Q: What does r²SCAN give for BaRhSi [P213, cubic]?
A: The V/N is 24.4 Å^3/atom.